{"formula": "W on In's site with added H near the interface of amorphous Al2O3 on bixbyite In2O3(001)", "case": "0.9 Å into the bixbyite In2O3 from interface 1", "xc": "TASK", "remark": "one site in one model; the passivant doesn't stay bonded at the defect; its depth differs with its charge; the same calculation in HSE06 missed its lab check", "charge-transition level (+4/+3) above the valence band edge of bixbyite In₂O₃ [eV]": 1.93, "charge-transition level (+3/+1) above the valence band edge of bixbyite In₂O₃ [eV]": 2.44}